{"compound": "KInBr4", "space_group": "#52", "method": "r2SCAN+rVV10", "rms displacement at 298 K (Br, a) [Å]": 0.194, "rms displacement at 298 K (Br, b) [Å]": 0.215, "rms displacement at 298 K (Br, c) [Å]": 0.209}
{"compound": "NASICON-type MnTi4(PO4)6", "method": "r2SCAN+U", "rms displacement at 298 K (Mn, c) [Å]": 0.071, "rms displacement at 298 K (Mn, perpendicular to c) [Å]": 0.116, "rms displacement at 298 K (Ti, c) [Å]": 0.066, "rms displacement at 298 K (Ti, perpendicular to c) [Å]": 0.068, "rms displacement at 298 K (P, c) [Å]": 0.074, "rms displacement at 298 K (P, perpendicular to c) [Å]": 0.064}
{"compound": "Cs2Te5", "space_group": "Cmcm", "method": "r2SCAN+rVV10", "rms displacement at 298 K (Cs, a) [Å]": 0.169, "rms displacement at 298 K (Cs, b) [Å]": 0.184, "rms displacement at 298 K (Cs, c) [Å]": 0.157, "rms displacement at 298 K (Te, a) [Å]": 0.157, "rms displacement at 298 K (Te, b) [Å]": 0.169, "rms displacement at 298 K (Te, c) [Å]": 0.143}
{"compound": "TlCdBr3", "space_group": "#62", "method": "r2SCAN+rVV10", "rms displacement at 298 K (Br, a) [Å]": 0.151, "rms displacement at 298 K (Br, b) [Å]": 0.140, "rms displacement at 298 K (Br, c) [Å]": 0.143}
{"compound": "Cs2KMn(CN)6", "space_group": "#14", "method": "r2SCAN meta-GGA", "rms displacement at 298 K (Mn, a) [Å]": 0.166, "rms displacement at 298 K (Mn, b) [Å]": 0.147, "rms displacement at 298 K (Mn, c) [Å]": 0.161, "rms displacement at 298 K (C, a) [Å]": 0.190, "rms displacement at 298 K (C, b) [Å]": 0.175, "rms displacement at 298 K (C, c) [Å]": 0.191}
{"compound": "Gd2W4O15", "space_group": "#14", "method": "r2SCAN meta-GGA", "rms displacement at 298 K (O, a) [Å]": 0.117, "rms displacement at 298 K (O, b) [Å]": 0.130, "rms displacement at 298 K (O, c) [Å]": 0.131}
{"compound": "Rb2Zn3O4", "space_group": "#15", "method": "r2SCAN meta-GGA", "rms displacement at 298 K (Rb, a) [Å]": 0.118, "rms displacement at 298 K (Rb, b) [Å]": 0.120, "rms displacement at 298 K (Rb, c) [Å]": 0.119, "rms displacement at 298 K (Zn, a) [Å]": 0.090, "rms displacement at 298 K (Zn, b) [Å]": 0.092, "rms displacement at 298 K (Zn, c) [Å]": 0.087}
{"compound": "Nb2Al", "space_group": "#136", "method": "r2SCAN meta-GGA", "rms displacement at 298 K (Nb, c) [Å]": 0.062, "rms displacement at 298 K (Nb, perpendicular to c) [Å]": 0.065, "rms displacement at 298 K (Al, c) [Å]": 0.075, "rms displacement at 298 K (Al, perpendicular to c) [Å]": 0.067}
{"compound": "K2CoS2", "space_group": "Ibam", "method": "r2SCAN+rVV10", "rms displacement at 298 K (K, a) [Å]": 0.146, "rms displacement at 298 K (K, b) [Å]": 0.145, "rms displacement at 298 K (K, c) [Å]": 0.142, "rms displacement at 298 K (Co, a) [Å]": 0.117, "rms displacement at 298 K (Co, b) [Å]": 0.124, "rms displacement at 298 K (Co, c) [Å]": 0.110}
{"compound": "Sr2CuGaO3S", "space_group": "#129", "method": "r2SCAN meta-GGA", "rms displacement at 298 K (Sr, c) [Å]": 0.075, "rms displacement at 298 K (Sr, perpendicular to c) [Å]": 0.078, "rms displacement at 298 K (Cu, c) [Å]": 0.120, "rms displacement at 298 K (Cu, perpendicular to c) [Å]": 0.129, "rms displacement at 298 K (Ga, c) [Å]": 0.068, "rms displacement at 298 K (Ga, perpendicular to c) [Å]": 0.062}
{"compound": "La2Rh3Si5", "space_group": "#72", "method": "r2SCAN meta-GGA", "rms displacement at 298 K (Si, a) [Å]": 0.075, "rms displacement at 298 K (Si, b) [Å]": 0.082, "rms displacement at 298 K (Si, c) [Å]": 0.082}
{"compound": "Cs2PdH4", "space_group": "#136", "method": "r2SCAN+rVV10", "rms displacement at 298 K (Cs, c) [Å]": 0.195, "rms displacement at 298 K (Cs, perpendicular to c) [Å]": 0.180, "rms displacement at 298 K (Pd, c) [Å]": 0.173, "rms displacement at 298 K (Pd, perpendicular to c) [Å]": 0.158, "rms displacement at 298 K (H, c) [Å]": 0.219, "rms displacement at 298 K (H, perpendicular to c) [Å]": 0.234}